{"compound": "fluorinated alpha-Al2O3(0001), 15.3 F/nm²", "system": "ligand transfer F* + SiH2Cl2 → Cl* + SiH2FCl, which hands Cl to a top Al atom (originally bonded to 3 O and 3 F), surface area of 1.37 nm² per cell", "method": "r²SCAN+rVV10", "remark": "a surface atom is also pulled from its site; the product has a lower form", "ZPE(separated products) − ZPE(separated reactants) [eV]": -0.02}